crystal & case & method & spin magnetic moment within the atom-centered spheres of the SiF$_3$ at 16.3 fs into the trajectory [μB] & spin magnetic moment within the atom-centered spheres of the SiF$_3$ at 34.3 fs into the trajectory [μB] & spin magnetic moment within the atom-centered spheres of the SiF$_3$ at 55.3 fs into the trajectory [μB] & spin magnetic moment within the atom-centered spheres of the SiF$_3$ at 85.3 fs into the trajectory [μB] & spin magnetic moment within the atom-centered spheres of the SiF$_3$ at 134.8 fs into the trajectory [μB] \\
\hline
Si(100)(2×1) with H–Si–Si–H dimers after taking up 3.4 × 10¹⁴ HF/cm² & recoil ejection of SiF3 from the surface, single trajectory, recoil energy 4.776 eV, whole SiF$_3$ group kicked along the outward surface normal, 1 Si–Si bond to the surface, group's Si atom 1.08 Å below the topmost atom, 1.18 nm² cell, 0 K & r2SCAN molecular dynamics & 0.00 & 0.00 & 0.00 & 0.00 & 0.40 \\